MACE-MPA-0 (machine-learned potential) predicts that CrWCN(11-20) in P3m1, #156 (8.4 Å film) has a γ_surf of 2.63 J/m^2.

hybrid DFT (HSE06) predicts that the (001) surface of Ir4InSe8 in F-43m (10.6 Å film) (remark: doubtful: it includes the strain energy of another functional's geometry) has a γ_surf of 0.44 J/m^2.

N12 predicts that Hf4C3(10-11) in R-3m, #166 (5.6 Å film) (remark: doubtful: it includes the strain energy of another functional's geometry) has a γ_surf of 3.29 J/m^2.

DFT (LDA) predicts that Ag3CuIn(100) in Pnma, #62 (7.0 Å film) (remark: doubtful: it includes the strain energy of another functional's geometry) has a γ_surf of 1.31 J/m^2.

DFT (r2SCAN) predicts that the (11-20) surface of Mg4Pt2GaSi in P-6m2 (4.3 Å film) has a γ_surf of 1.18 J/m^2.

HISS predicts that the (110) surface of Rb2TeO2F4 in C2/m (20.7 Å film) (remark: doubtful: it includes the strain energy of another functional's geometry) has a γ_surf of 0.16 J/m^2.

hybrid DFT (HSE06) predicts that Ru2AuAl3(110) in P4/mmm, #123 (10.9 Å film) (remark: doubtful: it includes the strain energy of another functional's geometry) has a γ_surf of 1.94 J/m^2.

HSE12s predicts that Ca2YGa6(10-10) in P6/mmm, #191 (12.7 Å film) (remark: doubtful: it includes the strain energy of another functional's geometry) has a γ_surf of 0.95 J/m^2.

DFT (r2SCAN) predicts that the (110) surface of Ba2SrCl6 in Immm (8.2 Å film) has a γ_surf of 0.21 J/m^2.

DFT-PBEsol gives Au7In6Sb2(0001) in P-3m1, #164 (18.7 Å film) a γ_surf of 0.42 J/m^2.

hybrid DFT (HSE06) gives Sc4ZrAg(110) in P4/mmm, #123 (9.0 Å film) (remark: doubtful: it includes the strain energy of another functional's geometry) a γ_surf of 1.18 J/m^2.

PBEsol+D3(BJ) gives Ca2Mg4Zn(0001) in R-3m, #166 (7.4 Å film) (remark: doubtful: it includes the strain energy of another functional's geometry) a γ_surf of 0.92 J/m^2.

DFT (r2SCAN) gives Cs2HgSnTe4(100) in I-42m, #121 (4.5 Å film) a γ_surf of 0.19 J/m^2.

EAM (force field) predicts that TiAl5(010) in C2/m, #12 (4.3 Å film) (remark: doubtful) has a γ_surf of 1.08 J/m^2.

DFT (LDA) gives Fe3As(0001) in P6_3/mmc, #194 (10.5 Å film) (remark: doubtful: it includes the strain energy of another functional's geometry) a γ_surf of 1.73 J/m^2.

DFT (r2SCAN) predicts that BeSnSb2(110) in I-42d, #122 (19.2 Å film) has a γ_surf of 0.70 J/m^2.

PET-OMAD-S (machine-learned potential) gives CaZnP(110) in C2/m, #12 (11.2 Å film) a γ_surf of 1.01 J/m^2.

HISS gives Hf6CN2(11-20) in P-31m, #162 (8.3 Å film) (remark: doubtful: it includes the strain energy of another functional's geometry) a γ_surf of 2.79 J/m^2.

EAM (force field) predicts that Ag3Cu(11-20) in P-6m2, #187 (5.6 Å film) has a γ_surf of 1.04 J/m^2.

HSEsol predicts that Y5Ag(110) in P4/mmm, #123 (7.5 Å film) (remark: doubtful: it includes the strain energy of another functional's geometry) has a γ_surf of 0.99 J/m^2.

hybrid DFT (HSE06) gives Mo5Al3(001) in I4/mcm, #140 (6.6 Å film) (remark: doubtful: it includes the strain energy of another functional's geometry) a γ_surf of 2.47 J/m^2.

DFT-PBEsol gives AlTiTaO6(100) in P4_2nm, #102 (6.9 Å film) a γ_surf of 1.17 J/m^2.

optB86b-vdW gives ordered Mg0.2Hg0.8S0.2Te0.8(100) in Imm2, #44 (9.1 Å film) (remark: doubtful: it includes the strain energy of another functional's geometry) a γ_surf of 0.31 J/m^2.

PET-OMat-S (machine-learned potential) gives NaFeP(101) in P4/nmm, #129 (16.4 Å film) a γ_surf of 1.05 J/m^2.

DFT-PBEsol predicts that Pt2B(010) in Pnnm, #58 (5.6 Å film) has a γ_surf of 2.26 J/m^2.

vdW-DF2 gives Co4Ni(100) in C2/m, #12 (10.6 Å film) (remark: doubtful: it includes the strain energy of another functional's geometry) a γ_surf of 2.00 J/m^2.

DFT-PBEsol predicts that Ta3In2Se6(10-11) in R32, #155 (5.0 Å film) has a γ_surf of 0.88 J/m^2.

DFT (r2SCAN) gives Mg2AuAg(110) in Fm-3m, #225 (9.2 Å film) a γ_surf of 0.95 J/m^2.

PET-MAD-S 1.6 (machine-learned potential) gives ScZrZn2(110) in Fm-3m, #225 (11.6 Å film) a γ_surf of 1.57 J/m^2.

optB88-vdW gives SrS3(100) in Aea2, #41 (16.9 Å film) a γ_surf of 0.49 J/m^2.

DFT (r2SCAN) gives ordered Hg0.5Zn0.5S0.75Se0.25(010) in Cm, #8 (4.0 Å film) a γ_surf of 0.25 J/m^2.

DFT-PBEsol predicts that AgCu2GaS4(110) in Pmn2_1, #31 (9.7 Å film) has a γ_surf of 0.37 J/m^2.